Calculated properties

[r²SCAN+D3(BJ)] FrNa2AsSe4 (I-42m): calculated energy band gap = 1.65 eV